DFT results

Br4 Na2 Sn1 [Cmmm], indium incorporated on the tin sublattice (In_Sn), 1 in 4 by hybrid DFT (HSE06) => length of lattice vector a 8.522 Å, length of lattice vector b 12.21 Å, lattice constant c 4.299 Å, mean dopant–neighbour distance over the 6 closest atoms 2.926 Å, change in average atomic volume -0.517 %
Cu2 Ni1 Rh1 [I-4m2], platinum incorporated on the rhodium sublattice (Pt_Rh), 1 in 8 by DFT (r2SCAN) => length of lattice vector a 3.669 Å, lattice constant c 7.123 Å, mean dopant–neighbour distance over the 12 closest atoms 2.584 Å, change in average atomic volume 0.438 %
Zr3IrRhAuZn3 [P3], Fe substituting for Ir, 1 in 6 by DFT (r2SCAN) => length of lattice vector a 7.290 Å, lattice constant c 3.355 Å, mean dopant–neighbour distance over the 9 closest atoms 2.674 Å, change in average atomic volume -0.645 %
Se8 Ta1 Zr3, phosphorus incorporated on the selenium sublattice (P_Se) (site 4 of 4) in a sheet, 12.5% P by DFT (r2SCAN) => length of lattice vector a 3.734 Å, length of lattice vector b 13.04 Å, thickness between the outermost atoms 3.213 Å, mean dopant–neighbour distance over the 3 closest atoms 2.527 Å, relative variation of the area per atom 1.153 %
cubic gadolinium oxide, phosphorus incorporated on the oxygen sublattice (P_O), 1 in 24 by DFT-PBEsol => length of lattice vector a 10.79 Å, change in average atomic volume 1.875 %
In1 N1 Sc1 Zr2 [P4/mmm] by DFT (r2SCAN) => length of lattice vector a 4.501 Å, lattice constant c 4.458 Å
ordered Ta0.8Nb0.2Ir [P4/mmm], scandium incorporated on the tantalum sublattice (Sc_Ta) (site 2 of 2), 1 in 16 by DFT (r2SCAN) => length of lattice vector a 2.880 Å, lattice constant c 19.15 Å, mean dopant–neighbour distance over the 12 closest atoms 2.821 Å, change in average atomic volume 0.251 %
Pb3 Se2 Sn1 Te2 [P4mm], silver incorporated on the tin sublattice (Ag_Sn), 1 in 4 by r2SCAN+rVV10 => length of lattice vector a 4.397 Å, lattice constant c 12.83 Å, mean dopant–neighbour distance over the 6 closest atoms 3.123 Å, change in average atomic volume -1.658 %
Br6 Hg3 Se2 Zr1 [P2_1/c], aluminum incorporated on the mercury sublattice (Al_Hg) (site 1 of 2), 8.33% Al by DFT (r2SCAN) => length of lattice vector a 7.174 Å, length of lattice vector b 7.769 Å, lattice constant c 13.55 Å, change in average atomic volume 0.979 %
barium yttrium oxide [Fd-3m] by hybrid DFT (HSE06) => length of lattice vector a 9.933 Å, crystallographic density Dx 5.139 g/cm3, average nearest-neighbour interatomic distance 2.327 Å, average nearest-neighbor distance around Ba (CN = 4) 2.502 Å
Cs3Cl2Br [P-3m1] by DFT (r2SCAN) => length of lattice vector a 5.027 Å, lattice constant c 12.31 Å
S8 Sc5 Y3 [R-3m], indium incorporated on the scandium sublattice (In_Sc) (site 1 of 3), 1 in 10 by DFT (r2SCAN) => length of lattice vector a 7.642 Å, lattice constant c 18.55 Å, mean dopant–neighbour distance over the 6 closest atoms 2.892 Å, change in average atomic volume 2.742 %
Co3 Hf2 Mn1 [R-3m] by DFT-PBEsol => length of lattice vector a 4.884 Å, lattice constant c 11.53 Å
lithium hafnium chloride, bromine incorporated on the chlorine sublattice (Br_Cl) in a sheet, 1 in 24 by hybrid DFT (HSE06) => length of lattice vector a 6.391 Å, thickness between the outermost atoms 3.022 Å, mean dopant–neighbour distance over the 3 closest atoms 2.691 Å, relative variation of the area per atom 0.458 %
CuPtF6 [P-1], Ga substituting for Cu (site 1 of 2), 1 in 6 by DFT (r2SCAN) => length of lattice vector a 4.982 Å, length of lattice vector b 4.947 Å, lattice constant c 9.620 Å, mean dopant–neighbour distance over the 6 closest atoms 1.900 Å, change in average atomic volume 1.185 %
ZnIn3AsSe4 [P1], Cd substituting for In (site 2 of 3), 1 in 12 by DFT (r2SCAN) => length of lattice vector a 5.834 Å, length of lattice vector b 7.156 Å, lattice constant c 7.195 Å, mean dopant–neighbour distance over the 4 closest atoms 2.646 Å, change in average atomic volume -0.504 %
9R-barium ruthenate, calcium incorporated on the barium sublattice (Ca_Ba) (site 2 of 2), 1 in 6 by DFT (r2SCAN) => length of lattice vector a 5.737 Å, lattice constant c 21.52 Å, change in average atomic volume -0.812 %
B3 Fe2 [P6_3/mmc], nickel incorporated on the iron sublattice (Ni_Fe), 6.25% Ni by DFT (r2SCAN) => length of lattice vector a 2.760 Å, lattice constant c 11.78 Å, mean dopant–neighbour distance over the 7 closest atoms 2.066 Å, change in average atomic volume 0.480 %
As1 Sb1 Sr3 [Pmmn], sulfur incorporated on the arsenic sublattice (S_As), 1 in 6 by DFT (r2SCAN) => length of lattice vector a 4.747 Å, length of lattice vector b 7.607 Å, lattice constant c 9.811 Å, mean dopant–neighbour distance over the 7 closest atoms 3.160 Å, change in average atomic volume -0.921 %
Ba1 Ga2 Mg1 Zn2 [P-3m1], lithium incorporated on the zinc sublattice (Li_Zn), 1 in 18 by DFT (r2SCAN) => length of lattice vector a 4.413 Å, lattice constant c 7.892 Å, mean dopant–neighbour distance over the 3 closest atoms 2.596 Å, change in average atomic volume 0.358 %
Al1 Ga3 N1 P3 [Cm] by DFT (r2SCAN) => length of lattice vector a 6.420 Å, length of lattice vector b 3.709 Å, lattice constant c 12.32 Å, crystallographic density Dx 3.943 g/cm3, average nearest-neighbour interatomic distance 2.207 Å, mean nearest-neighbor distance dNN(Ga) 2.156 Å
Mg3 Nb6 O11 [P-3m1], boron incorporated on the oxygen sublattice (B_O) (next to 1 Mg and 3 Nb), 1 in 22 by DFT (r2SCAN) => length of lattice vector a 6.066 Å, lattice constant c 7.515 Å, mean dopant–neighbour distance over the 4 closest atoms 2.161 Å, change in average atomic volume 1.199 %
copper(III) oxide [Fdd2], palladium incorporated on the copper sublattice (Pd_Cu), 1 in 12 by DFT (r2SCAN) => length of lattice vector a 9.717 Å, length of lattice vector b 12.23 Å, lattice constant c 3.289 Å, mean dopant–neighbour distance over the 4 closest atoms 1.984 Å, change in average atomic volume -0.538 %
Ag5 Pt7 [P2/m] by DFT (r2SCAN) => length of lattice vector a 6.306 Å, length of lattice vector b 3.998 Å, lattice constant c 7.992 Å
M-gadolinium tantalate, niobium incorporated on the tantalum sublattice (Nb_Ta), 1 in 4 by DFT-PBEsol => length of lattice vector a 7.005 Å, length of lattice vector b 11.02 Å, lattice constant c 5.068 Å, mean dopant–neighbour distance over the 4 closest atoms 1.897 Å, change in average atomic volume 0.018 %
Cd5 Hg1 S2 Te4 [P3m1], arsenic incorporated on the tellurium sublattice (As_Te) (site 4 of 4), 1 in 12 by DFT (r2SCAN) => length of lattice vector a 4.444 Å, lattice constant c 21.95 Å, mean dopant–neighbour distance over the 4 closest atoms 2.566 Å, change in average atomic volume -1.791 %
ordered Ga0.125Al0.875P0.5As0.5 [P1] by DFT (r2SCAN) => length of lattice vector a 3.944 Å, length of lattice vector b 8.807 Å, lattice constant c 10.43 Å
orthorhombic barium disilicide [Pnma], sodium incorporated on the silicon sublattice (Na_Si) (site 2 of 3), 1 in 16 by hybrid DFT (HSE06) => length of lattice vector a 9.092 Å, length of lattice vector b 6.800 Å, lattice constant c 11.45 Å, mean dopant–neighbour distance over the 3 closest atoms 2.977 Å, change in average atomic volume 0.994 %
CrAl2 [Cmcm], Sn substituting for Al (next to 8 Al and 6 Cr), 1 in 32 by DFT (r2SCAN) => length of lattice vector a 3.144 Å, length of lattice vector b 13.10 Å, lattice constant c 4.157 Å, mean dopant–neighbour distance over the 14 closest atoms 2.875 Å, change in average atomic volume 1.002 %
ordered Hf0.25Zr0.75S2, arsenic incorporated on the sulfur sublattice (As_S) (next to 3 Zr) in a sheet, 1 in 24 by DFT (r2SCAN) => length of lattice vector a 7.344 Å, thickness between the outermost atoms 3.115 Å, mean dopant–neighbour distance over the 3 closest atoms 2.698 Å, relative variation of the area per atom -0.322 %
Ga1 Mg2 [P-62m] by DFT (r2SCAN) => length of lattice vector a 7.763 Å, lattice constant c 3.391 Å, crystallographic density Dx 3.331 g/cm3, average nearest-neighbour interatomic distance 2.833 Å, shortest interatomic contact 2.749 Å; vs observed: Ga1 Mg2 (P-62c): density 3.25 g/cm³ (single crystal, X-ray density)
Au1 Ni1 Ta1 Ti1 [P4mm] by DFT (r2SCAN) => length of lattice vector a 3.194 Å, lattice constant c 6.048 Å, crystallographic density Dx 13.04 g/cm3, average nearest-neighbour interatomic distance 2.647 Å, shortest interatomic contact 2.585 Å